Simulation summary

Within HSE06, Ba3Mg4Zn2Sb6 (space group P31m) (-2.4% uniaxial strain along [11-20], other dimensions held) is found to have a theoretical bandgap energy of 0.99 eV.
AsGaO3 (space group P4mm) was studied in HSE06+D3, where its theoretical bandgap energy equals 1.75 eV.